Simulation summary

Crystal & Symmetry & Case & Functional & Remark & Result \\
\hline
Al$_{3}$Ni$_{5}$ & Cmmm, No. 65 & nickel vacancy (VNi), site of multiplicity 2 and symmetry mmm, with the a axis shorter than b & r²SCAN & - & Ω$_{rel}$ (supercell size: 128 sites) -2.5 Å³ \\
low-density non-crystalline InGaZnO$_{4}$ (mass density 5.53 g/cm³) & - & O atom (neighbours Zn at 1.95 Å (which has 4 O), Zn at 1.96 Å (5 O), In at 2.21 Å (6 O), In at 2.28 Å (6 O)), defect-free, quenched sample 8 & HSE06 ΔSCF on r²SCAN geometries & not checked against measurements; a learned potential made the glass & E$_{B}$(O 1s) − ⟨E$_{B}$(O 1s, defect-free film)⟩ -0.85 eV \\
sinoite (Si$_{2}$ON$_{2}$) & - & gold substituting for silicon (AuSi) & r²SCAN & the spin is unsure & Au local moment for q = +2 (PAW sphere) 0.16 μ_B; Au local moment for q = 0 (PAW sphere) 0.26 μ_B; Au local moment for q = -2 (PAW sphere) 0.40 μ_B \\
amorphous SiO$_{2}$ with a surface Si-CH$_{3}$ density of 4.1 nm⁻² & - & Cl atom (bonded to Si of the surface) of reacted BCl3 (split into CH3BCl2 (with CH3 from the slab, with no bond to the surface) and Cl (on Si)), coverage 0.69 per nm² & r²SCAN on r²SCAN+rVV10 geometries & one small patch, and a learned potential made the glass; other products may be lower & initial-state Bader charge of Cl (no core hole) -0.76 e; atoms-in-molecules (AIM) charge on Cl with the core vacancy present and its charge counted 0.03 e; increase in the adsorbate's Bader electron population with the core hole (an overestimate of the charge transfer) 0.20 \\
a single Ru adatom at an A step (with a square microfacet), with In in every third site of its edge, of Ru(0001) & - & - & transition-state theory on r²SCAN+rVV10 with PBEsol's prefactor & this method missed its lab check on barriers; the adatom is metastable, as it's lower once it enters or rearranges the surface; the slab's magnetism may be an artefact; the added element's arrangement is assumed & k$_{edge}$ per path for hopping along the step foot (T = 25 °C) 5.4e-10 s⁻¹; k$_{edge}$ per path for hopping along the step foot (T = 100 °C) 1.5e-05 s⁻¹; k$_{edge}$ per path for hopping along the step foot (T = 250 °C) 1.8 s⁻¹; k$_{edge}$ per path for hopping along the step foot (T = 400 °C) 1200 s⁻¹ \\
C54 Al$_{2}$Ru & - & - & optB88-vdW//rev-vdW-DF2 & - & ΔH$_{f}$(298 K), harmonic approximation -0.697 eV per atom \\
the D022 Al3Ti(112) / 7 atomic planes of Ta-terminated rock-salt TaN(111) / D022 Al3Ti(112) junction & - & listed from the bottom up, matched at 3:10:3 surface cells, strained by up to 1.5%, each crystal's close-packed rows turned from the last one's by 28° then 28°, the two leads aligned & RPBE & the same calculation in r2SCAN missed its lab check; an idealized interface & interfacial work of adhesion, TaN to upper Al$_{3}$Ti 3.39 J m⁻² \\
a-SiBCN (8 at.% H, Si$_{28}$B$_{24}$N$_{54}$C$_{8}$H$_{10}$ supercell) & - & reaction Si-N + H2O → Si-OH + H-N of one molecule with one Si-N bond, mean over 3 typical bonds & r²SCAN on r²SCAN+rVV10 geometries & barely checked against measurements; the glass is a bond-switching model; this glass's gap and easiest reactions may be those of defects; probably about 0.2 eV too low, to judge by coupled cluster on molecules; many such bonds gave no path; at some sites the attacked bond doesn't fully break; at some sites it includes the molecule's move from another atom, where it may react more easily & ΔE‡ relative to the molecule's lowest minimum beside the bond 1.58 eV \\
bare Mo(110) slab & - & reaction C6H17N2Si* + H2O → SiMe2(NMe2)2 + OH* at a full inhibitor layer of bis(dimethylamino)dimethylsilane (bound by SiMe2(NMe2)2 → SiC6H17N2* + ½ H2; 2.0 per nm²), 1.54 nm² cell, gas at 10 Pa & transition-state theory on r²SCAN+rVV10 & this method missed its lab check on layers' densities and losses; includes a rearrangement of the surface; other bonds change too; the loss may only thin the layer & log10 of net reaction events per site per second at 150 °C, disregarding competing reactions -1.9; log10 of net reaction events per site per second at 250 °C, disregarding competing reactions -1.4; log10 of net reaction events per site per second at 350 °C, disregarding competing reactions -1.1; log10 of net reaction events per site per second at 450 °C, disregarding competing reactions -0.8 \\
PbPt & P6$_{3}$/mmc, No. 194 & r2SCAN structure & r²SCAN+SOC + Boltzmann transport with a constant mean free path & not checked against measurements & orbital contribution to the transverse MR ratio (3-axis avg., B·λ = 100 T·nm) 0.94 %; orbital contribution to the transverse MR ratio (3-axis avg., B·λ = 1000 T·nm) 34 %; longitudinal Lorentz-force magnetoresistance Δρ/ρ$_{0}$ (three-axis mean, B × mean free path = 100 T nm) 0.36 %; longitudinal Lorentz-force magnetoresistance Δρ/ρ$_{0}$ (three-axis mean, B × mean free path = 1000 T nm) 13 % \\
the reaction AlFI3* → AlFI2* + I* on Al-terminated Al3Ti(110) & - & - & r²SCAN+rVV10//rev-vdW-DF2 & the same calculation in rev-vdW-DF2 missed its lab check & forward activation barrier from the adsorbed reactant 0.59 eV \\
Pd & Fm-3m, No. 225 & in tension along [110], other stresses relaxed & r²SCAN & a lower, probably false magnetic state was set aside; run without spin, though a magnetic state lies lower at the highest stress & interatomic distance for the most elongated Pd–Pd neighbor pair under 0% tensile strain 2.765 Å; interatomic distance for the most elongated Pd–Pd neighbor pair under 1% tensile strain 2.792 Å; interatomic distance for the most elongated Pd–Pd neighbor pair under 2.5% tensile strain 2.834 Å; interatomic distance for the most elongated Pd–Pd neighbor pair under 3.8% tensile strain 2.868 Å; interatomic distance for the most elongated Pd–Pd neighbor pair under 4.4% tensile strain 2.886 Å; interatomic distance for the most elongated Pd–Pd neighbor pair under 5% tensile strain 2.903 Å \\